Simulation summary

Sc on Hf's site next to interstitial H in monoclinic HfO2 (P21/c) (charge -1, spin 1/2, about C1 symmetry, nucleus: Hf with 7 O at 2.09 to 2.24 Å and 1 H at 2.35 Å, with the most spin) was studied in DD-PBE0 on HSE06 geometries (remark: hardly checked against measurements for such a metal; this charge is never the stable one; the orbital term is left out, and may be large; the isotropic part lacks core polarization), where its isotropic component of the ¹⁷⁷Hf hyperfine tensor equals -20.8 MHz and its axial part (A∥ − A<sub>iso</sub>)/2 of the ¹⁷⁷Hf hyperfine tensor equals 5.64 MHz. The Ga<sub>Hf</sub>–Ti<sub>Hf</sub> complex in ordered Hf<sub>0.5</sub>Zr<sub>0.5</sub>O<sub>2</sub> (Pc) (polar orthorhombic phase, Hf and Zr in alternate (001) planes, charge 0, spin 1/2, about C1 symmetry, nucleus: Hf with 7 O at 2.10 to 2.28 Å, 3.5 Å from the atom with the most spin) was studied in HSE06 (remark: hardly checked against measurements for such a metal; a lower, rearranged state exists; the isotropic part lacks core polarization), where its isotropic component of the ¹⁷⁷Hf hyperfine tensor equals -13.9 MHz and its axial part (A∥ − A<sub>iso</sub>)/2 of the ¹⁷⁷Hf hyperfine tensor equals 0.39 MHz.